Computed values

formula & symmetry & case & theory & remark & result \\
\hline
SnSSe on ZrSe2 with the S plane at the interface (S-Sn-Se upward), AbC CbA stacking & - & sites lettered from the bottom, anions in capitals, strained to a common lattice & r²SCAN+rVV10 & not checked against measurements & total energy relative to the AbC AcB stacking 80.46 meV per unit cell; interlayer gap Δz between the interfacial atomic planes 3.723 Å; electrostatic potential step Δφ across the slab (vacuum above minus below) 379.7 mV \\
4H-SiC & P63mc & Os on Si's site, 4H polytype, charge +1, spin 1/2, on the quasi-cubic site of Si, about Cs symmetry, nucleus: Si with 4 C at 1.88 to 1.90 Å, 3.15 Å from the atom with the most spin & DFT-HSE06 & the isotropic part lacks core polarization & ²⁹Si principal hyperfine coupling constant (smallest in magnitude) 2.35 MHz; intermediate-magnitude principal value of the ²⁹Si hyperfine tensor 3.31 MHz; ²⁹Si HF tensor principal value Aii (largest in magnitude) 3.53 MHz \\
migration of the complex of substitutional W and a vacancy on Ni sites along the Σ3 (112) symmetric tilt grain boundary about [1-10] in CsCl-structured NiAl & - & - & DFT-PBEsol & not checked against measurements & segregation energy relative to the same defect in bulk NiAl (negative = favourable) -0.51 eV \\
monoclinic As2Se3 & P21/c & interstitial Pt & r²SCAN+rVV10 with HSE06 band edges & a lower state may be missing & ZPL position for electron capture by a center of charge +2 1.02 eV; reorganization energy for electron capture by the q = +2 defect 0.24 eV; classical activation energy for non-radiative electron capture by a centre of charge +2 0.64 eV \\
2H-MoSe2 & - & Be_Mo & DD-RSH-CAM & - & acceptor level (0/1-) above Ev 0.23 eV; acceptor level (0/1-) below Ec 1.16 eV; double acceptor level (1-/2-) above Ev 1.02 eV; double acceptor level (1-/2-) below Ec 0.37 eV \\
Si(001)–Si4O5N2 interface & - & Si atom (bonded to 3 O at 1.59 to 1.62 Å and 1 N at 1.70 Å; bonded to the added O; 1.1 Å into the amorphous Si4O5N2 from the interface) at interstitial O (charge 0; 0.5 Å into the Si from the interface) in a stack & HSE06 ΔSCF & atoms' shifts narrowly missed their lab check; one small model of the interface; the frozen core made Si's shifts 12% too large in test molecules & defect-induced shift in the Si 2p binding energy of the same atom 0.81 eV \\
adsorbate-free Ir(111) & - & reaction W(CO)6 → W(CO)5* + CO* (dissociative adsorption), 1.02 nm² cell & RPBE//r²SCAN+rVV10 & not checked against measurements; other bonds change too & energy of reaction, from isolated reactants to product -0.49 eV \\
baddeleyite-type HfO2 & - & nearest-neighbor Cu_i–Ba_Hf pair, charge -1, atom: O with 2 Hf at 1.99 to 2.11 Å, 1 Cu at 2.04 Å and 1 Ba at 2.46 Å, 2.0 Å from the defect & r²SCAN ΔSCF & such values missed their lab check & ΔEB(O 1s) relative to the same site in the perfect lattice -0.48 eV; O 1s BE shift referenced to the mean over O sites in the pristine host -0.72 eV; initial-state term of ΔEB(O 1s) (defective minus perfect crystal, same site) -0.33 eV; final-state contribution to the O 1s core-level shift relative to the same site in the perfect crystal -0.15 eV \\
fluorinated β-Ga2O3(010), with 11.6 F per nm² & - & ligand transfer F* + CH3OH → OCH3* + HF, which hands OCH3 to a top Ga atom (originally bonded to 3 F and 2 O), 1.37 nm² cell & RPBE//r²SCAN+rVV10 & r2SCAN+rVV10 missed its lab check on barriers; the surface is metastable, as it has a lower form & activation energy Ea, referenced to the adsorbed state 1.11 eV; TS energy relative to separated reactants 0.18 eV; reverse activation barrier relative to the adsorbed products 0.72 eV; overall barrier including desorption (largest rise from any state to a later one) 1.11 eV \\
interstitial O near the interface of SiO2 on Si(001) & - & 7.0 Å into the Si from interface 1, bonded to 2 Si at charge 0, Fermi level at the VBM of Si, against O2 molecules & HISS & one site in one model; not checked against measurements & defect formation energy in charge state 0 -2.95 eV \\
wurtzite AlN & P63mc & Sc on Al's site next to a vacancy of N, charge +2, spin 1/2, about Cs symmetry, nucleus: Sc with 3 N at 2.01 to 2.06 Å, part of the defect and with the most spin & r²SCAN on HSE06 geometries & not checked against measurements & scandium-45 quadrupole coupling constant (QCC) -29.2 MHz \\
aqueous cleavage of the Si-O bond of Si-OH at a corner of the cube Si8O12, whose other corners bear H (a cluster model of SiO2) by HF2⁻ & - & 3 further explicit waters, etchant at 1 mol/L, associative path & ωB97M-V/C-PCM//B3LYP-D4 & this method missed its lab check; the change with temperature is unreliable & log₁₀(k_TST/s⁻¹) per bond (80 °C, [etchant] = 1 M) 1.3 \\
gaseous V(NtBu)Br3 & - & name: tribromo(tert-butylimido)vanadium & ωB97M-V//ωB97X-D3(BJ) & - & Br 4p character of the orbital vacated on vertical ionization 65 %; N 2p character of the orbital vacated on vertical ionization 22 %; V 3d character of the orbital vacated on vertical ionization 6 %; C 2p character of the orbital vacated on vertical ionization 6 %; root-mean-square radius of the orbital emptied on vertical ionisation 2.3 Å \\
bare Ru(0001) & - & band of the in-plane vibration of H bonded to three Ru (the higher in wavenumber of 2 such; one mode per cell) at the reacting site after the step NMe2* → MeN=CH2* + H* (earlier: NMe2 is adsorbed alone), 1.0 nm² cell & rev-vdW-DF2 & not checked against measurements; the product may have lower forms & IIR per cell (E ⊥ surface) 0.5 km/mol \\
amorphous mixed oxide of indium, gallium and zinc in the atomic proportions 2:1:1 & - & O atom (bonded to 2 In, 1 Ga and 1 Zn; to 3 In, 1 Ga and 1 Zn without the defect; 2.70 Å from the defect) at an O vacancy holding two H (charge 0; as two H on metals; the missing O was bonded to 1 In, 2 Ga and 1 Zn; nearest metals Ga at 1.7 Å, Zn at 1.8 Å, In at 2.2 Å, Ga at 3.1 Å and In at 3.7 Å) & DFT-r2SCAN & not checked against measurements; a learned potential made the glass; with the core hole its sign may differ & ΔEB(O 1s, initial state) with respect to the pristine-film O average 0.10 eV; O 1s binding energy shift in the initial-state approximation, relative to the same atom without the defect -0.53 eV \\
C-doped GaAlAs2 (P-4m2, 3.12% of As sites substituted, 6.8×10²⁰ cm⁻³) & - & ordered alloy, periodic array of neutral dopants, at the undoped r2SCAN lattice, no spin-orbit coupling & LAK on r²SCAN geometries & the same calculation in HSE06 missed its lab check & calculated change in Eg on adding as many holes to the undoped host in jellium 0.009 eV; blue shift of the absorption edge of the undoped host at the same hole concentration in jellium 0.226 eV; Drude effective mass of the pure host with as many valence-band holes on a homogeneous negative background 0.500 m_0; bare plasma frequency ωp of the pristine host at equal hole density in a uniform neutralising background 1.37 eV \\
GaAs & F-43m & ordered alloy with P on 1 of 8 As sites, neutral Ga8As7P cell of symmetry F-43m, in shear on (111) along [11-2], other stresses relaxed & RPBE & not checked against measurements; earlier instabilities weren't tested & ideal shear strength (first maximum of the true stress) 5.43 GPa; engineering shear strain γm corresponding to the stress maximum 31.5 %; relative change in ideal shear strength τ_max vs. the pure host 2.4 % \\
Zr & P63/mmc & vacancy-assisted yttrium migration, on Zr's site, paired with a vacancy of Zr & optB86b-vdW on r²SCAN geometries & the same calculation in r2SCAN missed its lab check on differences between solutes & activation energy of diffusion with equilibrium vacancies 2.63 eV; diffusion activation energy at constant vacancy concentration 0.46 eV \\
NSc & Fm-3m & in tension along [110], other stresses relaxed & RPBE & past the first instability in r2SCAN & tensile Cauchy stress σ at a strain of 22.5% 38.8 GPa; tensile Cauchy stress σ at a strain of 25% 39.4 GPa; tensile Cauchy stress σ at a strain of 27.5% 39.7 GPa; tensile Cauchy stress σ at a strain of 30% 39.6 GPa; tensile Cauchy stress σ at a strain of 32.5% 39.3 GPa; tensile Cauchy stress σ at a strain of 35% 38.6 GPa \\
OH⁻-induced Ge-H bond rupture in the GeH2(GeH3)-H germanium cluster, with N(CH3)4⁺, in water & - & 3 further explicit waters, etchant at 1 mol/L, its parts already together, an alternative to the lowest path found, direct path with no adduct & ωB97M-V/SMD//B3LYP-D4 & this method missed its lab check; ωB97M-V's barriers for Ge and SiGe are far above those from measured etch rates & Gibbs free energy barrier at 25 °C (largest rise from the reactants or any preceding minimum) 126.0 kJ mol⁻¹ \\
β-Si3N4 & P63/m & B on Si's site next to Mg on Si's site, charge -2, spin 1/2, about Cs symmetry, nucleus: B with 4 N at 1.56 to 1.63 Å, part of the defect, 1.56 Å from the atom with the most spin & DFT-HSE06 & in a test radical the isotropic part was over 25% off the all-electron value & isotropic component of the boron-11 hyperfine interaction -21.5 MHz; dipolar hyperfine coupling T of ¹¹B (A∥ = a_iso + 2T) 2.57 MHz \\
oxidative addition CuCl(g) + GeH4(g) → CuH(GeH3)Cl(g) & - & - & PW6B95-D3(BJ)//ωB97X-D3(BJ) & the same calculation in ωB97M-V missed its lab check on activation energies & enthalpy barrier at 298 K with respect to the free reactants on the triplet potential energy surface 237.9 kJ mol⁻¹ \\
amorphous SiOCN (hydrogen content 11 at.%, cell composition Si40O40N18C10H14) & - & reaction Si-N + CH3OH → Si-OCH3 + H-N of one molecule with one Si-N bond, at one 1.78 Å bond picked as typical, with the attacked Si bonded to 1 O, 2 N and 1 C, and the leaving N to 3 Si at angles of 109° and 126° to the bond, in the product & r²SCAN+rVV10 & the glass is a bond-switching model; the attacked bond doesn't fully break & Si–N distance for the scissile bond (attacked to departing atom) 1.94 Å; d(Si–O) between the attacked atom and the O from the molecule 1.79 Å; d(O_molecule–H_transferred) 3.36 Å; N···H distance (leaving atom to transferred atom) 1.04 Å \\
amorphous In-Ga-Zn oxide (In:Ga:Zn = 10:1:1) & - & hydroxyl's O at interstitial H (charge -1; with two electrons trapped on metals) & LAK ΔSCF on r²SCAN geometries & a learned potential made the glass; without the cell's charged background, about 0.2 eV higher per unit of positive charge; most sites may ionize in a larger cell; some sites aren't minima in HSE06; most sites include a lasting rearrangement of the glass; most sites are probably less stable than at charge +1 & site-averaged O 1s CLS in 3-fold indium coordination (10 sites, site BE minus mean O BE in the defect-free film) 1.53 eV \\
amorphous phase of ZrSiO4 & - & reaction Si-O + NH3 → Si-NH2 + H-O of one molecule with one Si-O bond, at one 1.68 Å bond picked as typical, with the attacked Si bonded to 4 O, and the leaving O to 2 Si and 1 Zr at angles of 87° and 123° to the bond & rev-vdW-DF2 on r²SCAN+rVV10 geometries & not checked against measurements; a learned potential made the glass; other bonds change too; the search is unsure in glasses with a metal & reactant complex energy with respect to the isolated molecule and the empty glass -0.14 eV \\
(110) NiF2 surface & - & reaction Ni* + 2 F* + 2 HCOOH(g) → Ni vacancy + Ni(HCOO)2(g) + 2 HF(g) at a top Ni atom (originally bonded to 5 F), 1.20 nm² cell & RPBE//r²SCAN+rVV10 & r2SCAN+rVV10 missed its lab check on which materials etch; another spin state is close in energy & energy change of the overall reaction per etched atom 2.41 eV \\
amorphous gallium zinc oxide with an atomic Ga:Zn ratio of 5:1 & - & O vacancy with one H 2.3 Å away (charge 0; as H on metal; the missing O was bonded to 3 Ga; the metals nearest to the vacant site are Ga at 1.8 Å, Ga at 2.0 Å, Ga at 2.2 Å, Ga at 3.1 Å and Zn at 3.4 Å) & LAK on r²SCAN geometries & not checked against measurements; a learned potential made the glass; this form is never the stable one in HSE06 & standard deviation of the full EPR spectrum due to In, Ga and H hyperfine splittings 80.1 mT; overall ESR hyperfine broadening from In, Ga and H nuclei (standard deviation σ, single dominant nucleus excluded) 4.3 mT; participation ratio (PR) of the spin density as a fraction of a roughly 170-atom cell 0.032 \\
perovskite-type BaTiO3 incorporating 1 Sc on the Ti sublattice and 1 H in the interstices per 8 formula units & - & lowest arrangement found, stress-free, space group P1, pseudocubic axes a ≤ b ≤ c & PBEsol on r²SCAN+rVV10 geometries & this method missed its lab check & ε∞,aa 5.75; high-frequency relative permittivity ε∞ in the b direction 5.56; optical permittivity ε∞ along c 5.45 \\
slab of Ge(110) whose top-layer atoms are each capped with one H & - & etch step (*Ge)(*GeH)2Ge• + CH3F(g) → (*Ge)(*GeH)2GeF + CH3(g) (the dangling bond taking F from CH3F), 1.36 nm² cell & r²SCAN+rVV10 & its k-points omit Γ, so the gap may be too wide & E_HOMO (slab, before reaction, vs. vacuum) -4.88 eV; lowest unoccupied level of the slab relative to the vacuum level before reaction -4.07 eV; highest occupied eigenvalue of the reacted slab, referenced to the vacuum level, with no gas-phase products present -5.18 eV \\
Si2N2O & Cmc21 & F on O's site next to N on O's site, charge +1, spin 1/2, about Cs symmetry, nucleus: N with 3 Si at 1.68 to 1.74 Å, 2.64 Å from the atom with the most spin, mean of 2 alike & PBEsol on HSE06 geometries & - & isotropic hyperfine parameter A_iso of ¹⁴N 7.67 MHz; dipolar hyperfine coupling T of ¹⁴N (A∥ = A_iso + 2T) 3.33 MHz; ¹⁴N quadrupole coupling constant e²qQ/h -1.56 MHz; spin density integrated over the atom's Voronoi cell 0.062 electrons \\
BeTe & F-43m & in tension along [110], other stresses relaxed & DFT-r2SCAN & - & E_strain at tensile strain ε = 30% 337.9 meV/atom; E_strain at tensile strain ε = 32.5% 372.9 meV/atom \\
OH-terminated amorphous InGaZnO4 (6.9 OH nm⁻²) & - & band of the twist of SiH2 bonded to two O (mixed with the torsion of OH bonded to Si; one mode per cell) at the reacting site after the step O-SiH2(NEt2)* + H2O → O-SiH2(OH)* + HNEt2 (earlier: SiH2(NEt2)2 binds at O-H and loses NEt2 as HNEt2), 1.2 nm² cell & DFT-PBEsol & not checked against measurements; one small patch, and a learned potential made the glass; the product may have lower forms; rough, from few k-points & per-cell infrared absorption intensity summed over x and y in the surface plane 9.5 km/mol \\